B1 NaI, (110) surface, 11.3 Å thick film by HSE06 -> theoretical band-gap energy 4.2 eV [lab value: bulk NaI (Fm-3m): band gap = 5.8 eV]